Simulation summary

Q: What does r2SCAN+rVV10 give for cobalt(II) perchlorate (Co(ClO₄)₂) in R3̄, No. 148?
A: The me* is 37.00 mₑ.

Task: estimate the r2SCAN+rVV10 result for Ba6AsSe3S2 in C2/m.
Answer: me* 25.00 mₑ

Q: What does r²SCAN give for Mg₄OSb₂ in I4/mmm, No. 139?
A: The me* is 0.26 mₑ.

Q: What does r2SCAN+rVV10 give for Br₂GeITl in Cm, No. 8?
A: The me* is 0.19 mₑ.

Task: estimate the r²SCAN result for Cs2Ba2TeO6 in C2/m.
Answer: me* 0.53 mₑ

Task: estimate the r2SCAN+U result for MnO₆PdTe in P3̄1c, No. 163.
Answer: me* 5.40 mₑ

Task: estimate the r2SCAN+rVV10 result for KI2 in I4/mmm.
Answer: me* 0.69 mₑ

Task: estimate the r2SCAN+rVV10 result for NpSc₃Se₈Tl₄ in R3̄m, No. 166.
Answer: me* 0.98 mₑ

Task: estimate the r2SCAN+rVV10 result for Tl2Sr(TeO3)2 in C2/m.
Answer: me* 0.50 mₑ

Task: estimate the r2SCAN+U result for LiTl3V2Cl9 in C2/m.
Answer: me* 21.00 mₑ

Task: estimate the r²SCAN result for BaCa₂N₄W in Pbca, No. 61.
Answer: me* 1.90 mₑ

Q: What does r2SCAN+rVV10 give for Ca₃Cl₈Tl₂ in C2/m, No. 12?
A: The me* is 2.10 mₑ.

Task: estimate the r2SCAN+rVV10 result for Rb3Li2NpCl9 in P-3m1.
Answer: me* 7.50 mₑ

Task: estimate the r²SCAN result for beta-berlinite (aluminum phosphate).
Answer: me* 0.55 mₑ

Task: estimate the r2SCAN+rVV10 result for C₉H₁₅NO₃ in P2₁, No. 4.
Answer: me* 19.00 mₑ

Task: estimate the r2SCAN+rVV10 result for P2Te4O13 in P21/c.
Answer: me* 5.80 mₑ